Calculated properties

PbZnCuAgSe₄ (I4̄, #82) / PET-OMat-S (machine-learned potential) (remark: without LO-TO splitting) / top zone-centre optical mode: 192 cm-1
GaHg₂CuSe₄ (I4̄, #82) / PET-OMat-S (machine-learned potential) / lowest ω_opt(Γ) (< 0 if imaginary): 30.39 cm-1 / mean κ_lat (T = 300 K): 1.194 W/m·K / phonon thermal conductivity perpendicular to the c-axis at room temperature: 1.229 W/m·K / lattice thermal conductivity in the c direction at room temperature: 1.124 W/m·K / average lattice thermal conductivity of the isotopically pure crystal at room temperature: 1.197 W/m·K
Sr2AlO3H (I4mm), at 12 GPa / PBEsol / lowest ω_opt(Γ) (< 0 if imaginary): 148.1 cm-1 / mean electronic dielectric constant ε∞: 3.963 / isotropically averaged refractive index n(λ → ∞): 1.991 / birefringence (ne − no): 0.039
delafossite copper indium oxide / BEEF-vdW / calculated VBM–CBM gap: 0.28 eV
Zr2AgAuZn2 (P-6m2) / r2SCAN / formation energy from the elements: -0.35 eV atom⁻¹
AgLaCoAl2 (P4/mmm) / PBEsol / bulk modulus B: 90 GPa
Zr4In2BN (P-3m1) / PBEsol / second-order elastic constant C33: 218.9 GPa / second-order elastic constant C44: 75.95 GPa / Poisson's ratio (Voigt–Reuss–Hill average): 0.243 / vL (polycrystal): 5.587 km/s / shear sound speed (polycrystalline): 3.254 km/s / Debye temperature ΘD from the average sound velocity: 409.1 K
BiMgBaH (P3m1, #156) / MACE-MPA-0 (machine-learned potential) / Hill shear modulus: 18.93 GPa / isotropic Young's modulus in the Voigt–Reuss–Hill (VRH) scheme: 46.58 GPa / second-order elastic constant C11: 65.99 GPa / second-order elastic constant C12: 25.31 GPa / second-order elastic constant C13: 16.13 GPa / second-order elastic constant C33: 32.10 GPa
Ni₂LaMgP₂ (P3̄m1, #164), -1.5% isotropic strain within the (112̄0) plane / HSE06 / atomic volume: 15.5 Å³ per atom
InGa4P3As2 (R3m), +1.5% uniaxial strain along [11-20] / LDA / atomic volume: 21.8 Å³ per atom
Cs2BaSrCl6 (P4/m) / PET-OMat-S+D3(BJ) (machine-learned potential) / Debye temperature ΘD from the average sound velocity: 157.8 K
LiSeSbS (Pm, #6), in the LiSeAsS lattice / PBEsol / avg. NN distance rNN: 2.513 Å / average first-shell bond length around the Sb site: 2.391 Å